Computed values

Ti2GaC (R3m), under uniaxial strain of +2% in the [1-100] direction, other dimensions fixed
functional: DFT (PBEsol)
D(E) averaged from about 0.2 eV below to about 0.2 eV above E_F: 0.328 states/eV per atom
mean carrier speed at the Fermi energy: 4.371 10⁵ m/s
energy difference ΔE with respect to the unstrained lattice: 5.198 meV per atom
applied uniaxial stress (σ > 0 for tension): 6.054 GPa

MoReIrGe (F-43m), at the lattice parameters of MoMnIrGe
functional: OFR2
D(E) averaged from about 0.2 eV below to about 0.2 eV above E_F: 0.956 states/eV per atom
mean carrier speed at the Fermi energy: 2.930 10⁵ m/s

SrMg2Hg6 (Immm), (001) in-plane biaxial strain of +2.4%
functional: optB88-vdW
D(E) averaged from about 0.2 eV below to about 0.2 eV above E_F: 0.329 states/eV per atom

Ba3Au2P4 (C2/m)
functional: rev-vdW-DF2
remark: doubtful
D(E) averaged from about 0.2 eV below to about 0.2 eV above E_F: 0.337 states/eV per atom

CaGa2Bi2 (P63/mmc)
functional: DFT-LDA
D(E) averaged from about 0.2 eV below to about 0.2 eV above E_F: 0.074 states/eV per atom

Au4Zn2Al (I4/mmm), (001) in-plane biaxial strain of +0.8%
functional: AM05
remark: doubtful: it relaxed to a cell whose proportions differ from the given one's by over 8%
D(E) averaged from about 0.2 eV below to about 0.2 eV above E_F: 0.293 states/eV per atom
energy difference ΔE with respect to the unstrained lattice: 0.679 meV per atom
⟨σ_∥⟩ (tension positive): 0.752 GPa

LaBiS (P4/nmm)
functional: LAK
remark: doubtful: the k-mesh, or the interpolation on it, may be too coarse
D(E) averaged from about 0.2 eV below to about 0.2 eV above E_F: 0.065 states/eV per atom

Y3PdNiCuSi3 (P-6), +2.4% biaxial strain in (0001), no Poisson relaxation
functional: DFT-LDA
D(E) averaged from about 0.2 eV below to about 0.2 eV above E_F: 0.344 states/eV per atom